m-HfO2, defect pair of a substitutional N impurity at the O site and the H interstitial, on the O site with 3 Hf neighbours at a mean 2.08 Å, net spin 1 μB at charge +3 and 0 μB at charge +2, in a metastable form at charge +2 by HSE (remark: one charge is never the lowest (negative U); it has rearranged away from the named sites; the pair isn't bound at some charges; the host also self-traps holes; such barriers missed their lab check, and real ones can be far lower) → Marcus barrier height for hole trapping at the defect with charge +2 0.03 eV
Ru(0001)-(2×2)-O (0.25 ML, hcp sites), reaction Ru(dmbd)(CO)3 → C9H9O3Ru* + H* (by C-H scission, on the surface's metal atoms; Ru(dmbd)(CO)3 = tricarbonyl(2,3-dimethylbutadiene)ruthenium), 1.01 nm² cell, gas at 10 Pa by transition-state theory on rev-vdW-DF2//r2SCAN+rVV10 (remark: this method missed its lab check on sticking probabilities; assumes that the H is carried off; with estimated vibrations) → log10 of net reaction events per site per second at 150 °C, disregarding competing reactions -6.5, log10 of net reaction events per site per second at 250 °C, disregarding competing reactions -2.8, log10 of net reaction events per site per second at 350 °C, disregarding competing reactions -0.2, log10 of net reaction events per site per second at 450 °C, disregarding competing reactions 1.6
amorphous Ga2O3, Ga atom (bonded to 5 O at 1.88 to 2.02 Å), defect-free, quenched sample 4 by r²SCAN (remark: such values missed their lab check; a learned potential made the glass) → ⁷¹Ga quadrupole coupling C_Q (eQV_zz/h) -11.1 MHz, η_Q 0.41
wurtzite ZnO containing 33.3 at.% magnesium relative to total cations, (0001) film at +1% biaxial strain, one quasi-random Zn32Mg16O48 cell, uniform polarization reversal through the layered hexagonal structure by HSE06 on r2SCAN+rVV10 geometries (remark: not checked against measurements) → polarisation switching barrier 184.0 meV per formula unit
Zn-site-doped ZnO (P63mc, [Sb]/([Sb]+[Zn]) = 2.78%, N_Sb = 1.2×10²¹ cm⁻³), periodic array of neutral dopants, at the undoped r2SCAN lattice, site symmetry 3m, no spin-orbit coupling by LAK on r2SCAN geometries (remark: not checked against measurements; another form is close in energy, and other methods may prefer it) → cell volume times rms matrix element of the dopant potential between conduction states separated by 0.60 Å⁻¹ and lying 1.05 eV from the band edge 110 eV Å³
gas-phase dipolar dissociation (SiH3)2O + e⁻ → SiH3⁻ + SiH3O⁺ (rearranged) + e⁻ by B2GP-PLYP-D3(BJ)//ωB97X-D3(BJ) (remark: not checked against measurements) → thermodynamic threshold (T = 0 K) 10.39 eV
Ti in bcc Mo (at the Σ13 (431)[-111] STGB), substituting for Mo, 3.95 solute atoms per nm² by PBEsol + Landauer transport (remark: the same calculation in r2SCAN missed its lab check on pure metals' clean boundaries; the solute hardly binds there; the solute's site lies off the boundary plane; may not be converged) → solute-induced increase in specific grain boundary resistance 0.029 fΩ m², specific resistance (resistance × area) 0.799 fΩ m², average electron reflection coefficient 49.5 %, Landauer conductance per unit area 0.6189 ×10¹⁵ S/m²
Rh_4 on clean W-terminated WC(0001), lowest flat-lying form by r2SCAN+rVV10 → min. d(Rh–Rh), intracluster 2.82 Å, nearest-neighbour distance to surface W 2.46 Å, Q_Bader of the cluster -2.50 e, net Hirshfeld spin moment of the cluster 0.0 μ_B, adhesion energy from a single-point free-cluster reference at the supported geometry (positive if bound) 20.34 eV